Computed values

Ba3Au2In7 in R-3m
functional: GGA-PBEsol
density of states within about 0.4 eV of the Fermi level: 0.491 states/eV per atom
shear modulus (Hill average): 26.07 GPa
Young's modulus (Hill average): 66.19 GPa
elastic constant C11: 77.80 GPa
elastic constant C12: 24.93 GPa
elastic constant C13: 36.35 GPa